We ran DFT (r2SCAN) on CuMn₄Ti₅ (No. 123) (remark: doubtful) and found that its net magnetic moment μ is 0.3 Bohr magnetons per atom. We ran DFT (r2SCAN) on Pt on the Ni site (PtNi) in Al₂AgNi (No. 123) (1 in 8) and found that its electronic density of states near the Fermi level (within about 0.4 eV) is 0.260 states/eV per atom.